w-GaN:Gd with Gd at 8.33% of cation sites, biaxially strained (+2%) (0001) film, single Ga$_{44}$Gd$_{4}$N$_{48}$ SQS, coherent polarization reversal through the layered hexagonal phase by HSE06 on r2SCAN+rVV10 geometries (remark: not checked against measurements) => switching barrier 429.4 meV per formula unit
w-GaN:In with In at 33.3% of cation sites, (0001)-oriented film at 0% biaxial strain, single Ga$_{32}$In$_{16}$N$_{48}$ special quasirandom structure, lowest unconstrained polarization-switching path found for 48 formula units by r2SCAN+rVV10 (remark: not checked against measurements) => switching barrier 109.6 meV per formula unit
Sc-doped polar orthorhombic HfO$_{2}$ (Pca2₁) with Sc on 6.25% of cation sites and charge-compensating vacancies on 1.56% of O sites, (001)-oriented film at -3% biaxial strain, single Hf$_{30}$Sc$_{2}$O$_{63}$ special quasirandom structure, lowest unconstrained polarization-switching path found for 32 formula units by r2SCAN+rVV10 (remark: not checked against measurements; the path passes a structure below both polar states) => switching barrier 26.3 meV per formula unit
wurtzite Al0.67Sc0.33N with La on 4.17% of the cation sites, stress-free, one quasi-random Al30Sc16La2N48 cell, lowest unconstrained path found for polarization reversal in 48 formula units by HSE06 on r2SCAN+rVV10 geometries (remark: not checked against measurements) => switching barrier 59.6 meV per formula unit
Ga$_{0.75}$Sc$_{0.25}$N in the wurtzite structure with 2.08% of its cations and 2.08% of its nitrogen atoms removed to form compensating vacancies, zero pressure, single Ga$_{35}$Sc$_{12}$N$_{47}$ SQS realization, uniform (no nucleation or domain walls) switching through the layered hexagonal structure by r2SCAN+rVV10 (remark: not checked against measurements) => switching barrier 246.7 meV per formula unit, energy of the reversed state relative to the start, with the dopants left in place 7.0 meV per formula unit
Mg-doped polar orthorhombic Hf$_{0.5}$Zr$_{0.5}$O$_{2}$ (Pca2₁) with Mg on 3.12% of cation sites and charge-compensating vacancies on 1.56% of O sites, (111) layer under equibiaxial strain of -1%, one Zr$_{16}$Hf$_{15}$MgO$_{63}$ special quasi-random cell, domain-wall-free polarization reversal through the tetragonal phase by HSE06 on r2SCAN+rVV10 geometries (remark: not checked against measurements) => switching barrier 48.1 meV per formula unit
polar orthorhombic (Pca21) HfO2 with uncompensated vacancies on 1.56% of the O sites, stress-free, Hf32O63 cell, lowest unconstrained path found for polarization reversal in 32 formula units by r2SCAN (remark: not checked against measurements; a path that begins at a vacancy wasn't tried) => switching barrier 65.3 meV per formula unit
polar o-Hf$_{0.5}$Zr$_{0.5}$O$_{2}$ co-doped with cation-site Y (6.25%) and anion-site F (3.12%), zero stress, single Hf$_{15}$Zr$_{15}$Y$_{2}$O$_{62}$F$_{2}$ SQS, lowest-energy unconstrained switching path found, 32 f.u. reversed by r2SCAN (remark: not checked against measurements) => switching barrier 52.0 meV per formula unit
w-Ga$_{0.75}$Sc$_{0.25}$N:Lu with Lu at 4.17% of cation sites, zero stress, single Ga$_{34}$Sc$_{12}$Lu$_{2}$N$_{48}$ SQS, lowest-energy unconstrained switching path found, 48 f.u. reversed by r2SCAN+rVV10 (remark: not checked against measurements) => switching barrier 88.5 meV per formula unit
polar orthorhombic Hf$_{0.5}$Zr$_{0.5}$O$_{2}$ whose cation sites are 6.25% Ga and 6.25% Sc, with 3.12% of the O sites vacant to compensate, unstressed, one Hf$_{14}$Zr$_{14}$Ga$_{2}$Sc$_{2}$O$_{62}$ SQS, uniform polarization inversion, SA-type oxygen displacement across the cation planes, Pbcm structure on the path by r2SCAN (remark: not checked against measurements; a more distorted form of the stress-free polar phase is lower; includes an atom's hop to another site) => switching barrier 146.1 meV per formula unit, energy of the reversed state relative to the start, with the dopants left in place 9.5 meV per formula unit, spontaneous polarization (half the charge switched along c) 74.8 μC/cm²
polar orthorhombic (Pca21) HfO2 with Al on 6.25% of the cation sites and F on 3.12% of the anion sites, stress-free, one quasi-random Hf30Al2O62F2 cell, lowest unconstrained path found for polarization reversal in 32 formula units by r2SCAN+rVV10 (remark: not checked against measurements) => switching barrier 63.2 meV per formula unit
Y-doped polar orthorhombic ZrO$_{2}$ (Pca2₁) with Y on 6.25% of cation sites and charge-compensating vacancies on 1.56% of O sites, (111) film, 0% biaxial strain, Zr$_{30}$Y$_{2}$O$_{63}$ SQS cell, homogeneous polarization switching with polar and spacer layers interchanged by HSE06 on r2SCAN+rVV10 geometries (remark: not checked against measurements) => switching barrier 31.8 meV per formula unit
Ga,Nb-codoped polar orthorhombic ZrO$_{2}$ (Pca2₁) with 6.25% Ga and 6.25% Nb on the cation sites, zero stress, single Zr$_{28}$Ga$_{2}$Nb$_{2}$O$_{64}$ SQS, lowest-energy unconstrained switching path found, 32 f.u. reversed by r2SCAN (remark: not checked against measurements) => switching barrier 13.1 meV per formula unit
polar orthorhombic (Pca21) ZrO$_{2}$ with Ce on 9.38% of the cation sites, no applied stress, Zr$_{29}$Ce$_{3}$O$_{64}$ quasirandom supercell (one configuration), homogeneous reversal via polar-spacer layer interchange by HSE06 on r2SCAN+rVV10 geometries (remark: not checked against measurements) => switching barrier 25.5 meV per formula unit
w-GaN:Lu with Lu at 8.33% of cation sites, (0001)-oriented film at -1% biaxial strain, single Ga$_{44}$Lu$_{4}$N$_{48}$ special quasirandom structure, lowest unconstrained polarization-switching path found for 48 formula units by LDA (remark: not checked against measurements) => switching barrier 112.9 meV per formula unit
HfO$_{2}$ in the polar orthorhombic Pca2₁ phase with Al on 12.5% of the cation sublattice, layered by filling adjacent cation planes ⊥ b in turn, and charge-compensating vacancies on 3.12% of O sites, free of stress, Hf$_{28}$Al$_{4}$O$_{62}$ per cell, easiest unconstrained route found for 180° polarization switching in 32 formula units by HSE06 on r2SCAN+rVV10 geometries (remark: not checked against measurements) => switching barrier 19.0 meV per formula unit
polar orthorhombic (Pca21) ZrO2, (111) film at 0% biaxial strain, uniform polarization reversal through the tetragonal structure by LDA (remark: not checked against measurements) => switching barrier 39.8 meV per formula unit, spontaneous polarization (half the charge switched along c) 56.4 μC/cm²
polar orthorhombic (Pca21) HfO2 with Ta on 3.12% of the cation sites and N on 1.56% of the anion sites, stress-free, one quasi-random Hf31TaO63N cell, lowest unconstrained path found for polarization reversal in 32 formula units by LDA (remark: not checked against measurements) => switching barrier 57.9 meV per formula unit
Ca-doped polar orthorhombic ZrO$_{2}$ (Pca2₁) with Ca on 3.12% of cation sites and charge-compensating vacancies on 1.56% of O sites, (111)-oriented film at -3% epitaxial strain, biaxial, one Zr$_{31}$CaO$_{63}$ special quasirandom structure, uniform switching through the Pbcm phase, oxygen ions passing through the cation planes by PBEsol (remark: not checked against measurements) => switching barrier 112.5 meV per formula unit, energy of the reversed state relative to the start, with the dopants left in place 0.8 meV per formula unit, spontaneous polarization (half the charge switched along c) 64.5 μC/cm²
wurtzite AlN with Sc on 16.7% of the cation sites, with the dopants filling whole columns along c, stress-free, Al40Sc8N48 cell, uniform polarization reversal through the layered hexagonal structure by HSE06 on r2SCAN+rVV10 geometries (remark: not checked against measurements) => switching barrier 163.0 meV per formula unit
polar orthorhombic (Pca21) Hf0.5Zr0.5O2, (111) film at 0% biaxial strain, one quasi-random Hf16Zr16O64 cell, uniform polarization reversal with oxygen crossing the cation planes, through Pbcm by LDA (remark: not checked against measurements) => switching barrier 154.0 meV per formula unit, spontaneous polarization (half the charge switched along c) 66.8 μC/cm²
w-GaN:Sc with Sc at 20.8% of cation sites, zero pressure, single Ga$_{38}$Sc$_{10}$N$_{48}$ SQS realization, uniform (no nucleation or domain walls) switching through the layered hexagonal structure by HSE06 on r2SCAN+rVV10 geometries (remark: not checked against measurements) => switching barrier 310.9 meV per formula unit
polar orthorhombic (Pca21) HfO2 with Sm on 6.25% of the cation sites and compensating vacancies on 1.56% of the O sites, stress-free, one quasi-random Hf30Sm2O63 cell, uniform polarization reversal with the polar and spacer layers swapping roles by r2SCAN+rVV10 (remark: not checked against measurements; another path to the same state is lower) => switching barrier 90.5 meV per formula unit
wurtzite AlN with 4.17% Ca and 2.08% V on the cation sublattice, zero pressure, single Al$_{45}$Ca$_{2}$VN$_{48}$ SQS realization, uniform (no nucleation or domain walls) switching through the layered hexagonal structure by PBEsol (remark: not checked against measurements) => switching barrier 172.0 meV per formula unit, energy of the reversed state relative to the start, with the dopants left in place 0.7 meV per formula unit, spontaneous polarization (half the charge switched along c) 130.7 μC/cm²